Simulation summary

Calculations on tetragonal GeBiSbTe4 in I-4m2, No. 119 with DFT-PBE yield a ΔHf of -0.04 eV/atom.
With MACE-MPA-0 (machine-learned potential), we obtain for hexagonal BaZrSe3 a ΔHf of -1.60 eV/atom.
Calculations on hexagonal Ni4GeSi in P-6m2, No. 187 with RPBE (remark: doubtful: it includes the strain energy of another functional's geometry) yield a ΔHf of -0.35 eV/atom.
With DFT (LDA), we obtain for monoclinic ZrTi3Si4 in Pm, No. 6 (remark: doubtful: it includes the strain energy of another functional's geometry) a ΔHf of -0.89 eV/atom.
With DFT (r2SCAN), we obtain for tetragonal HfMn4Al8 in I4/mmm, No. 139 (remark: doubtful: it includes the strain energy of another functional's geometry) a ΔHf of -0.24 eV/atom.
Calculations on BaSrNb2O6 in P4/mmm with DFT-PBE yield a ΔHf of -2.83 eV/atom.
With PBE+D3(BJ), we obtain for hexagonal NaGaS2 in P-6m2, No. 187 a ΔHf of -0.29 eV/atom.
With RPBE, we obtain for a sheet of SbVTe4 (remark: doubtful: it includes the strain energy of another functional's geometry) a ΔHf of -0.18 eV/atom.
Calculations on tetragonal Sr2SnZrO6 in P4/mmm, No. 123 with DFT-PBEsol yield a ΔHf of -2.85 eV/atom.
Calculations on Ti4C3N in Pm-3m with PW91 yield a ΔHf of -1.17 eV/atom.
With DFT-PBE, we obtain for hexagonal Mg14AlGa in P-6m2, No. 187 a ΔHf of -0.01 eV/atom.
Calculations on orthorhombic Ru2CuNi in Pmmm, No. 47 with DFT-PBEsol yield a ΔHf of 0.28 eV/atom.
With SevenNet-l3i5 (machine-learned potential), we obtain for monoclinic SnCSiO6 in P2, No. 3 a ΔHf of -1.60 eV/atom.
With DFT-PBEsol, we obtain for tetragonal Cs2LiBiBr6 in P4/mmm, No. 123 a ΔHf of -1.44 eV/atom.
Calculations on cubic MgPb2TeO6 with SevenNet-l3i5 (machine-learned potential) yield a ΔHf of -1.45 eV/atom.
With DFT-PBE, we obtain for tetragonal FeNiZnSn in P4mm, No. 99 a ΔHf of 0.09 eV/atom.
Calculations on monoclinic Sc4InN5 in C2/m, No. 12 with DFT-PBE (remark: doubtful: it includes the strain energy of another functional's geometry) yield a ΔHf of -1.45 eV/atom.
With DFT-PBE, we obtain for tetragonal TaTiAl2 in I4/mmm, No. 139 a ΔHf of -0.33 eV/atom.
Calculations on orthorhombic NbZr4N5 in Immm, No. 71 with DFT-PBE (remark: doubtful: it includes the strain energy of another functional's geometry) yield a ΔHf of -1.59 eV/atom.
Calculations on monoclinic Hf4Se3S5 in Cm, No. 8 (Cm-type order, 50% pairs of dissimilar atoms) with PBE+D3(BJ) yield a ΔHf of -1.56 eV/atom.
Calculations on tetragonal AgCuH2O2 in P-4m2, No. 115 with DFT (LDA) (remark: doubtful: it includes the strain energy of another functional's geometry) yield a ΔHf of -0.52 eV/atom.
With PBE+D3(BJ), we obtain for trigonal HfNbSe2Te2 in P3m1, No. 156 a ΔHf of -0.76 eV/atom.
With DFT-PBE, we obtain for PdPt2Si3 in P4mm (remark: doubtful: it includes the strain energy of another functional's geometry) a ΔHf of -0.53 eV/atom.
With DFT-PBE, we obtain for rhombohedral Pb2SSe in R-3m, No. 166 a ΔHf of -0.56 eV/atom.